First-principles data

Crystal & Symmetry & Case & Method & Remark & Result \\
\hline
hexagonal GaN & P6_3mc & lithium on the gallium sublattice at a threading mixed dislocation with b = 1/3⟨11-23⟩, Burgers vector 1/3⟨11-23⟩, line along [0001], glide plane (1-100), lowest core structure found, one defect per 10.4 Å of line & HSE06 on r²SCAN geometries & the same calculation in r2SCAN missed its lab check in Si; may not be converged with the cell's size & binding energy to the dislocation (positive if they attract, Fermi level at mid-gap, charge 0 at the core and -2 in the bulk) 2.94 eV; binding energy to the dislocation (positive if they attract, charge 0) 4.54 eV; binding energy to the dislocation (positive if they attract, charge -2) 1.90 eV \\
MgO & - & Pt-on-Mg substitution, charge -1, spin 1/2, about D4h symmetry, nucleus: Pt with 6 O at 2.24 to 2.45 Å, part of the defect and with the most spin & PBEsol on HSE06 geometries & - & net spin on the atom (in its Voronoi cell) 0.690 electrons \\
pristine (10-10)-oriented slab of wurtzite-phase ZnO & - & surface O atom (bonded to 3 Zn, and to Zr of the adsorbate; 0.1 Å above the adsorbate-free surface's top heavy atom; one of 2 alike) beside the adsorbed product of the step ZrCp(NMe2)3 → Zr(C5H5)(NMe2)2* + NMe2*, coverage 0.75 per nm² & r²SCAN on r²SCAN+rVV10 geometries & the product may have lower forms & Bader charge of O (ground state) -1.29 e; Bader charge of O (with the core hole, counting its charge) -0.82 e \\
an extra B atom in amorphous Ti42Si8N50 & - & mean over cells, without zero-point energy & DFT-r2SCAN & not checked against measurements; a most stable site has a host atom moved to another place, and a lower one may have been missed; the glass itself settled at a site, which makes this unsure; a cell of the glass isn't fully settled; the settled glass's own saddles weren't calculated, which makes the barrier unsure; an unconverged hop may be higher; for H in metallic glasses such barriers are mostly above the measured ones; a learned potential made the glass & activation energy of diffusion 3.16 eV \\
gaseous B(CH2tBu)Cl2 & - & name: dichloro(neopentyl)borane & G0W0@ωB97X-D3(BJ)//ωB97X-D3(BJ) & - & binding energy of occupied level 13 (counted from the highest, with levels of like energy grouped) 16.9 eV; binding energy of occupied level 14 (counted from the highest, with levels of like energy grouped) 18.2 eV \\
interstitial Mo in amorphous ZrSiO4 & - & Fermi level at mid-gap & PBEsol on r²SCAN geometries & not checked against measurements; a learned potential made the glass; a higher charge may be more stable & most stable charge state 4 e \\
a shorted capacitor of polar (Pca21) Hf0.5Zr0.5O2 (001) between Zr-ended ZrB2(0001) electrodes & - & 8 cation planes thick, ordered alloy, AlB2-type ZrB2 strained to fit the film, abrupt single-domain model, polarization counted from cubic fluorite & PBEsol with a finer k-mesh on r²SCAN+rVV10 geometries & the same calculation in HSE06 missed its lab check; the film became distorted at an interface & electron barrier (interface that the polarization points away from) 0.88 eV; electron barrier (interface that the polarization points toward) 0.25 eV \\
GaP & - & Pd-on-Ga substitution, charge 0, spin 3/2, about Td symmetry, nucleus: Ga with 4 P at 2.36 Å, 5.45 Å from the atom with the most spin, mean of 6 alike & PBEsol on HSE06 geometries & the ground state is unsure & net spin on the atom (in its Voronoi cell) 0.001 electrons \\
W diffusion along the coincidence interface of Ru(0001) with bcc Ta(110) & - & matched at 6:5 surface cells, rotated by 19.5°, Ta strained by 0.2% and -1.8% & DFT-PBEsol & the same calculation in r2SCAN missed its lab check; an idealized interface & energy of the substitutional W above the most stable state of W there 0.00 eV \\
Ge:V (Fd-3m, [V] = 6.8×10²⁰ cm⁻³, 1.56% of Ge sites) & - & periodic array of neutral dopants, at the undoped r2SCAN lattice, no spin-orbit coupling, conduction band edge taken at L & LAK on r²SCAN geometries & the same calculation in HSE06 missed its lab check & rise of the absorption edge 0.626 eV; optical effective mass of the holes 0.376 m_e; unscreened plasma energy 1.58 eV \\
amorphous indium gallium zinc oxide with an atomic ratio of In:Ga:Zn = 4:1:1 & - & In atom (with a share of the trapped electrons; neighbours O at 2.10, 2.13 and 2.14 Å; nearest metal In at 2.74 Å; 3.69 Å from the defect) at interstitial H (charge -1; as a hydroxyl; nearest metals Zn at 2.5 Å, In at 2.5 Å, In at 2.7 Å, In at 2.8 Å and In at 3.0 Å) & HSE06 on r²SCAN geometries & such values missed their lab check, which had only other elements; a learned potential made the glass; metals trap two of the electrons, and in HSE06 such forms are almost never as stable as charge +1; includes a lasting rearrangement of the glass & quadrupole coupling C_Q of ¹¹⁵In -326 MHz; field-gradient asymmetry η 0.72 \\
ZrSi2 & Cmcm & C trapped at a vacancy of Zr, C next to 3 Si and 1 Zr & DFT-r2SCAN & - & vibrational energy ħω of C in the fixed host (lowest of three modes) 52 meV; vibrational energy ħω of C in the fixed host (middle of three modes) 89 meV; vibrational energy ħω of C in the fixed host (highest of three modes) 92 meV \\
CH dissociation (CH* → C* + H*) on Rh(211) with atomic carbon preadsorbed at 5.6 nm⁻² & - & 1.07 nm² cell & harmonic transition-state theory on rev-vdW-DF2 & this method missed its lab check on clean surfaces' barriers; the layer rearranges into a lower form than its reference; the layer has a lower arrangement that the search missed; the surface itself rearranges; counts from the reactant's rearranged layer & log10 of the forward rate constant in s⁻¹ (200 °C) 1.4; log10 of the forward rate constant in s⁻¹ (300 °C) 3.5; log10 of the forward rate constant in s⁻¹ (400 °C) 4.9; log10 of the backward rate constant in s⁻¹ (300 °C, per site at unit coverages) 5.8 \\
clean (111)-oriented Cu2O surface & - & C atom (bonded to 3 H and Si; one of 3 alike) of intact adsorbed SiMe3(NMe2), coverage 0.81 per nm² & r²SCAN ΔSCF on r²SCAN+rVV10 geometries & not checked against measurements; another termination may be more stable; the surface is metastable, as it has a lower form & core-level C 1s binding-energy shift (relative to C bonded to 3 H and Si in gaseous SiMe3(NMe2)) -0.20 eV; initial-state part of the C 1s shift (relative to C bonded to 3 H and Si in gaseous SiMe3(NMe2)) 1.30 eV; final-state (screening) part of the C 1s shift (relative to C bonded to 3 H and Si in gaseous SiMe3(NMe2)) -1.50 eV \\
O vacancy with added 2 H near the interface of amorphous Al2O3 on SnO(001) & - & 2.7 Å into the SnO from interface 1 & HSE06+D3(BJ) & one site in one model & net spin moment (charge state 0) 0.00 μB \\
unsupported 6-cation-layer Hf0.5Zr0.5O2 (-111) slab cleaved from the monoclinic P21/c phase & - & Hf and Zr in alternate planes, 2×1 cell, bare, doped with 1 Si for Hf per 88 Å² cell, dopants in the second cation layer & r²SCAN+rVV10 & this method missed its lab check & segregation energy from the film's middle (negative if favorable) -0.049 eV per Si \\
O interstitial near the amorphous SiO2/amorphous InGaZnO4 interface & - & 4.7 Å into the amorphous InGaZnO4 from interface 1, bonded to 1 In + 1 O + 1 Zn at charge +2, bonded to 1 Ga + 1 In + 1 Zn at charge -2, Fermi level at the VBM of amorphous InGaZnO4, against O2 molecules & DFT-HSE06 & one site in one model; not checked against measurements & formation energy (charge 0) 1.07 eV \\
monoclinic ZrO2 & P2_1/c & Cl-on-O substitution next to a Zr vacancy defect, charge -1, at a 3-fold site of O, C1 symmetry & DFT-r2SCAN & - & bond length Cl-O (at the defect) 1.668 Å; net spin moment 0 μB \\
zinc-blende InAs & F-43m & Cd on In's site, charge -1, no free-carrier scattering, 1e20 defects/cm³ & PBEsol (partly with r²SCAN force constants) + T-matrix and Boltzmann transport & the same calculation in r2SCAN missed its lab check on dopants that give free carriers; the defect's scattering is probably a little low; the host's gap nearly or wholly closes in this functional & lattice thermal conductivity at 300 K (with only the defect's force-constant change) 17.4 W/(m K) \\
wurtzite-phase CdS (P6_3mc) with an Ga concentration of 2.8×10²⁰ cm⁻³ (1.39% of the Cd sites) & - & periodic array of neutral dopants, at the undoped r2SCAN+rVV10 lattice, no spin-orbit coupling & LAK on r²SCAN geometries & not checked against measurements & band velocity relative to the undoped band's (corrected for the array's band folding, at the Fermi surface) 0.99; spectral weight kept by the unfolded band (at the Fermi surface) 95 %; share of the band on Ga (at the Fermi surface) 2.9 %; share of the band on the replaced atom before doping (at the Fermi surface) 0.7 % \\
4H-SiC & - & Al-on-C substitution, on the quasi-cubic site of C, net spin 1 μB at charge +2 and 2 μB at charge +1, in a metastable form at charge +1 & DFT-HSE06 & the same atoms are lower as another defect; the spin is unsure & mass-weighted displacement ΔQ between the charge states (+2/+1) 4.07 amu^½ Å; largest displacement of an atom between the charge states (+2/+1) 0.54 Å \\
amorphous In-Ga-O with In:Ga = 1:2 & - & O atom (bonded to 3 Ga; 3.75 Å from the defect) at interstitial H (charge -1; as H on metal; nearest metals Ga at 1.8 Å, In at 2.0 Å, In at 2.1 Å, Ga at 3.0 Å and Ga at 3.6 Å) & HSE06 on r²SCAN geometries & such values missed their lab check; a learned potential made the glass; usually not the lowest form at this charge & quadrupole coupling C_Q of ¹⁷O 5.20 MHz \\
interstitial O near the monoclinic HfO2(001)/amorphous SiO2 interface & - & 2.1 Å into the monoclinic HfO2 from interface 1, bonded to 1 O at charge +2, bonded to 1 Hf + 2 Si at charge -2, Fermi level at the VBM of monoclinic HfO2, against O2 molecules & DFT-r2SCAN & one site in one model; not checked against measurements & formation energy (charge -1) 2.26 eV \\
α-cristobalite SiO2(101) with a single-silanol density of 4.9 nm⁻² & - & loss peak (mostly the O-H stretch of weakly hydrogen-bonded OH bonded to Si) in the infrared difference spectrum (after less before, reacting groups only, field normal to the surface, 20 cm-1 line width) of the step Zn-O-H* + HfCl4 → Zn-O-HfCl3* + HCl (earlier: ZnMe2 binds at O-H and loses Me as CH4, then H2O replaces the grafted group's Me with OH, releasing CH4), 1.6 nm² cell & r²SCAN+rVV10 & such values missed their lab check in r2SCAN+rVV10; the product may have lower forms & harmonic wavenumber 3680 cm-1 \\